Within r2SCAN with HSE06 band edges, TaC on Ga2AsP(110) (remark: this method failed a lab check: a barrier's change between two contacts on one III–V crystal; this method failed a lab check: a barrier's change between two nitrides or other such compounds on Si or Ge) is found to have an n-type Schottky barrier of 0.69 eV and a p-type Schottky barrier of 1.12 eV.

cubic Cs2TeBr6 (100) with an orthorhombic La2TiO5 (010) overlayer was studied in r2SCAN+rVV10, where its work of interfacial separation equals 0.30 J/m2, its shortest distance across the interface equals 3.00 Å and its interface dipole potential equals -0.02 eV.

cubic Y3Al5O12 (110) with a cubic Ag3PO4 (110) overlayer was studied in r2SCAN+rVV10, where its shortest distance across the interface equals 1.79 Å.

Within r2SCAN+rVV10, cubic YNiBi (100) with an orthorhombic Ba5Sb4 (100) overlayer is found to have a work of interfacial separation of 1.33 J/m2, a shortest distance across the interface of 2.55 Å and an interface dipole potential of 0.33 eV.

P63/mmc Co(10-10) on Pm-3m FeCo(110) was studied in r2SCAN+rVV10, where its work of interfacial separation equals 4.66 J/m2, its shortest distance across the interface equals 2.26 Å and its ΔΦ (Co relative to FeCo) equals -0.16 eV.

Within r2SCAN+rVV10 with HSE06 band edges, monoclinic HfSe3 (001) on top of cubic ZnSe (100) is found to have a valence band offset ΔE_v (positive if lower in ZnSe) of -0.44 eV and a conduction band offset ΔE_c (positive if lower in ZnSe) of -1.95 eV.

CuGa2 on InGaP2(001) was studied in r2SCAN with HSE06 band edges (remark: this method failed its lab check), where its n-type Schottky barrier equals 0.91 eV and its p-type Schottky barrier equals 0.82 eV.

B27-TiB (001) deposited on half-Heusler ThNiSn (110) was studied in r2SCAN+rVV10 with HSE06 band edges (remark: this method failed a lab check: a barrier's change between two metals on one substrate), where its n-type Schottky barrier equals -0.05 eV and its p-type Schottky barrier equals 0.28 eV.

Within r2SCAN, NbPt2 on GaP(001) is found to have an interfacial energy of 1.12 J/m2.

I4/m Nb5Se4(100) on F-43m SiC(110) was studied in r2SCAN+rVV10 (remark: this method failed a lab check: work of separation), where its work of interfacial separation equals 1.19 J/m2.

Within r2SCAN, a TaPt3/AlN (0001) Schottky contact is found to have an interfacial energy of 2.25 J/m2.

Within r2SCAN+rVV10, ilmenite-type CaSnO3 (0001) with a tetragonal YSi2 (001) overlayer (remark: this method failed a lab check: work of separation) is found to have a work of interfacial separation of 0.66 J/m2.

Within HSE06 with r2SCAN's spin-orbit shift, a MgAl2S4/ZrSe3 heterobilayer is found to have a calculated bandgap of ZrSe3 of 1.222 eV and a calculated bandgap of MgAl2S4 of 3.018 eV.

Within HSE06+SOC, an In0.3125Al0.6875As0.6875Sb0.3125/MgS1−xSex (x = 0.75) heterostructure on InP(110) is found to have a valence band offset ΔE_v (positive if lower in MgS0.25Se0.75) of 2.228 eV, a calculated bandgap of In0.3125Al0.6875As0.6875Sb0.3125 of 1.457 eV and a calculated bandgap of MgS0.25Se0.75 of 3.614 eV.

rhombohedral ZnTiO3 (10-14) with a tetragonal Hf3Ge2 (110) overlayer was studied in r2SCAN+rVV10, where its shortest distance across the interface equals 1.99 Å and its interface dipole potential equals 0.02 eV.

Within r2SCAN+rVV10, hexagonal Ti (0001) with a hexagonal NbN (10-11) overlayer is found to have a work of interfacial separation of 4.14 J/m2, a shortest distance across the interface of 2.23 Å and a ΔΦ (NbN relative to Ti) of -1.01 eV.

tetragonal BiOI (001) with a Ruddlesden-Popper Ca3Ti2O7 (100) overlayer was studied in r2SCAN+rVV10, where its work of interfacial separation equals 0.34 J/m2, its shortest distance across the interface equals 3.39 Å and its interface dipole potential equals -0.03 eV.

Within r2SCAN+rVV10 with HSE06 band edges, a W (111) contact to single-layer WSe2 (remark: this method failed a lab check: a barrier's change between two contacts, against spectra) is found to have an n-type Schottky barrier of 0.684 eV and a p-type Schottky barrier of 1.065 eV.

P21/m ZrSe3(001) on P42/nmc ZrO2(001) was studied in r2SCAN+rVV10 with HSE06 band edges, where its valence band offset ΔE_v (positive if lower in ZrO2) equals 2.83 eV and its conduction band offset ΔE_c (positive if lower in ZrO2) equals -1.92 eV.

Within r2SCAN with HSE06 band edges, a TiB2/GaN (0001) Schottky contact (remark: this method failed its lab check) is found to have an n-type Schottky barrier of -0.87 eV and a p-type Schottky barrier of 4.02 eV.

Within r2SCAN with HSE06 band edges, Ru2Si on Si(110), with segregated Zr (remark: this method failed its lab check) is found to have an n-type Schottky barrier of 0.42 eV and a p-type Schottky barrier of 0.70 eV.

Within r2SCAN+rVV10, hexagonal Si3N4 (10-10) with a CdSb-type ZnAs (010) overlayer is found to have a work of interfacial separation of 2.23 J/m2, a shortest distance across the interface of 2.05 Å and an interface dipole potential of -0.34 eV.

Within r2SCAN+rVV10, CsCl-type TbZn (111) with an orthorhombic YGe (010) overlayer is found to have a work of interfacial separation of 2.36 J/m2, a shortest distance across the interface of 2.51 Å and a ΔΦ (YGe relative to TbZn) of 0.66 eV.

Au (111) on Si3N4 (10−10) (β-silicon nitride structure) was studied in r2SCAN+rVV10 with HSE06 band edges, where its n-type Schottky barrier equals 4.07 eV.

Fd-3m MgSc2S4(110) on Fm-3m CaSe(100) was studied in r2SCAN+rVV10 with HSE06 band edges, where its valence band offset ΔE_v (positive if lower in CaSe) equals -0.90 eV and its conduction band offset ΔE_c (positive if lower in CaSe) equals -1.13 eV.

hexagonal LaBr3 (10-11) with a tetragonal TiAl (110) overlayer was studied in r2SCAN+rVV10 (remark: this method failed a lab check: work of separation), where its work of interfacial separation equals 0.60 J/m2.

Within r2SCAN, Si(111)/PtSi(110) heterointerface with Te atoms occupying Si sites (1.3×10¹⁴ per cm²) (remark: an idealized interface; this method failed its lab check) is found to have an energy difference ΔE for Si-site substitution in bulk-like Si, measured from the main interface site of 2.06 eV, an energy for Si-site substitution in the sixth atomic plane of Si with respect to the main interfacial site of 1.97 eV, an energy difference ΔE (substitutional site in the 3rd Si atomic plane minus main interfacial site) of 1.70 eV, an energy of the substitutional solute in the first atomic layer on the Si side, relative to the primary interface site of 0.81 eV, an energy on the Si site in the first atomic layer of PtSi relative to the main interface site of 0.00 eV and a relative energy (Si site in bulk-like PtSi vs. main interface site) of 2.40 eV.

Within r2SCAN, a TiN/ZnS (110) Schottky contact is found to have an interfacial energy of 1.52 J/m2.

fluorite-type HgF2 (100) with a spinel MgIn2S4 (100) overlayer was studied in r2SCAN+rVV10, where its work of interfacial separation equals 1.96 J/m2, its shortest distance across the interface equals 1.88 Å and its interface dipole potential equals -0.15 eV.

trigonal Se (10-10) on top of orthorhombic Ag3AsS4 (110) was studied in r2SCAN+rVV10 with HSE06 band edges, where its valence band offset ΔE_v (positive if lower in Ag3AsS4) equals 0.18 eV and its conduction band offset ΔE_c (positive if lower in Ag3AsS4) equals 0.16 eV.

Within r2SCAN+rVV10 with HSE06 band edges, rhombohedral NaTlO2 (10-14) on top of cubic InSb (100) is found to have a valence band offset ΔE_v (positive if lower in InSb) of -2.25 eV and a conduction band offset ΔE_c (positive if lower in InSb) of -0.51 eV.

monolayer ZrS3 on Ru(10-10) was studied in r2SCAN+rVV10 (remark: the sheet didn't stay whole), where its unrelaxed work of separation W_sep equals 4.327 J/m2, its interfacial spacing equals 1.621 Å, its WF of the contact equals 4.847 eV and its vacuum level shift on adding the 2D layer equals -0.013 eV.